Calculated properties

hexagonal TaMoN$_{2}$ (P6$_{3}$/mmc)
functional: r2SCAN meta-GGA
a-axis length: 2.899 angstrom
lattice constant c: 11.48 angstrom

BC8 C
functional: DFT (PBEsol)
a-axis length: 4.445 angstrom
crystal density: 3.633 g/cm³
average nearest-neighbour interatomic distance: 1.453 angstrom
closest contact distance among atoms other than hydrogen: 1.453 angstrom
observed: C (hexagonal diamond, P63/mmc): density = 3.51 g/cm³ (theoretical density)

KNaI2 (R-3m)
functional: DFT (PBEsol)
a-axis length: 4.714 angstrom
lattice constant c: 23.40 angstrom
crystal density: 3.495 g/cm³
average nearest-neighbour interatomic distance: 3.296 angstrom
separation of the closest pair of atoms: 3.241 angstrom

tetragonal ordered Si$_{0.5}$Ge$_{0.5}$C (P$\bar{4}$m2), B$_{\mathrm{C}}$ center (next to 4 Si), site fraction 1/16
functional: r2SCAN meta-GGA
a-axis length: 3.161 angstrom
lattice constant c: 9.023 angstrom
⟨d$_{NN}$⟩ (dopant site, 4-fold coordination): 1.966 angstrom
relative variation of the volume per atom: 1.475 %

trigonal TiSn$_{2}$NbS$_{8}$ (P3m1), In$_{\mathrm{Sn}}$ center (site 2 of 2), site fraction 1/6
functional: PBE+D3(BJ)
a-axis length: 3.510 angstrom
lattice constant c: 22.82 angstrom
⟨d$_{NN}$⟩ (dopant site, 6-fold coordination): 2.580 angstrom
relative variation of the volume per atom: -0.529 %

tetragonal ordered Si$_{0.5}$Ge$_{0.5}$ (I$\bar{4}$m2), Ga$_{\mathrm{Si}}$ center (next to 2 Ge and 2 Si), site fraction 1/15
functional: DFT (PBEsol)
a-axis length: 3.935 angstrom
lattice constant c: 16.59 angstrom
⟨d$_{NN}$⟩ (dopant site, 4-fold coordination): 2.414 angstrom
relative variation of the volume per atom: 0.449 %

orthorhombic ordered Ba$_{0.5}$Ca$_{0.5}$Ga$_{2}$O$_{4}$ (Imm2), Cl$_{\mathrm{O}}$ center (site 1 of 3), Cl doping level: 6.25%
functional: DFT (PBEsol)
a-axis length: 8.333 angstrom
lattice constant b: 9.299 angstrom
lattice constant c: 5.287 angstrom
⟨d$_{NN}$⟩ (dopant site, 2-fold coordination): 2.350 angstrom
relative variation of the volume per atom: 5.661 %

rhombohedral ordered Ga$_{1.5}$Al$_{0.5}$O$_{3}$ (R3)
functional: DFT (PBE)
a-axis length: 5.001 angstrom
lattice constant c: 13.50 angstrom
crystal density: 5.659 g/cm³
average nearest-neighbour interatomic distance: 1.927 angstrom
average distance between Ga and its 6 nearest neighbours: 2.029 angstrom